1. Ti2CoAl3 (space group Pmm2), neutral point defect V_Al (site 2 of 6), 48-atom host supercell, chemical potentials taken from the elemental phases: GGA-PBEsol ΔE_f 2.19 eV